Calculated properties

formula & case & theory & result \\
\hline
solid Ga(C5H6ClO2)3 (C5H6ClO2 has SMILES CC(=O)C(Cl)=C(C)[O-]) & molecular crystal, space group C2/c, 2 formula units per primitive cell, hypothetical packing copied from the Al analogue & rev-vdW-DF2 & mean Ga–O bond distance 1.973 Å; shortest intermolecular hydrogen–hydrogen contact distance 2.11 Å; nearest C–H distance between neighboring molecules 2.77 Å; shortest intermolecular carbon–carbon contact distance 3.45 Å; nearest Ga–C distance between neighboring molecules 4.39 Å \\
solid Ga2(C4H7O2)2(Et)4 (C4H7O2 has SMILES CC(=O)C(C)[O-]) & hypothetical P-1 molecular crystal with the packing of its Al counterpart, primitive cell with Z = 2, disorder represented by an ordered model & rev-vdW-DF2 & mean Ga–O bond distance 2.142 Å; mean Ga–C bond distance 1.986 Å; nearest O–H distance between neighboring molecules 2.36 Å; nearest C–H distance between neighboring molecules 2.71 Å; shortest intermolecular hydrogen–hydrogen contact distance 2.15 Å \\
solid Ga(C9H19N)(C3HF6O)3 (C9H19N has SMILES CC1(C)CCCC(C)(C)N1, C3HF6O has SMILES [O-]C(C(F)(F)F)C(F)(F)F) & molecular solid, P21/c, 4 f.u. per primitive cell, assumed isostructural with the indium analogue & rev-vdW-DF2 & mean Ga–O bond distance 1.846 Å; mean Ga–N bond distance 2.034 Å; nearest F–H distance between neighboring molecules 2.29 Å; shortest intermolecular fluorine–fluorine contact distance 2.83 Å; shortest intermolecular hydrogen–hydrogen contact distance 2.40 Å \\
solid Ga(CH2tBu)2(acac) (CH2tBu has SMILES CC(C)(C)[CH2-]) & molecular solid, P-1, 2 f.u. per primitive cell, assumed isostructural with the indium analogue & rev-vdW-DF2 & mean Ga–O bond distance 1.985 Å; mean Ga–C bond distance 1.990 Å; nearest C–H distance between neighboring molecules 2.65 Å; shortest intermolecular hydrogen–hydrogen contact distance 2.20 Å; nearest O–H distance between neighboring molecules 2.69 Å; nearest Ga–O distance between neighboring molecules 3.41 Å \\